When Sc substituting for Sr (13-fold site) in Ba5Sr5Mg2 [C2/m] (1 in 15) is calculated with r2SCAN, the energy of substitution is 1.22 eV.

We ran PET-OMat-S (machine-learned potential) on the (101) surface of Sc5Pd4Au [P4/mmm] (12.8 Å film) and found that its γ_surf is 1.40 J m⁻².